formula & system & method & remark & relative energy ΔE at path coordinate s = 0.29 Å [meV per 10-atom cell] & relative energy ΔE at path coordinate s = 0.58 Å [meV per 10-atom cell] & relative energy ΔE at path coordinate s = 0.9 Å [meV per 10-atom cell] & relative energy ΔE at path coordinate s = 1.2 Å [meV per 10-atom cell] & relative energy ΔE at path coordinate s = 1.51 Å [meV per 10-atom cell] \\
\hline
a CuInP2S6-type monolayer of CuYP2S6 & uniform polarization reversal at fixed lattice, starting with the dipole pointing up, s is the path length over all atoms & r2SCAN+rVV10 & not checked against measurements & 28.2 & 86.2 & 129.9 & 132.5 & 134.6 \\